Calculated properties

Calculations on Ga$_{2}$NSb (space group Pmc2$_{1}$) (+2.4% [100] uniaxial strain, lateral dimensions fixed) with HSE yield a calculated energy band gap of 0.0 eV.

With mBEEF, we obtain for Sr2TaNbF14 (space group Pm) (+1.5% biaxial strain in the (001) plane, other dimensions held) a calculated energy band gap of 5.4 eV.

With LDA, we obtain for Sr2GeO4 (space group Ama2) a calculated energy band gap of 3.2 eV.

With HSE, we obtain for Sc$_{3}$ZnC (space group P6$_{3}$/m) (at the lattice parameters of Sc$_{3}$ZnO) a calculated energy band gap of 0.0 eV.